Computed values

* Ta4Se5S3 [#8]: SevenNet-0 (machine-learned potential) (remark: doubtful: it includes the strain energy of another functional's geometry) ΔH_mix relative to TaSe2 (R-3m) and TaS2 (R-3m) 2.954 meV/atom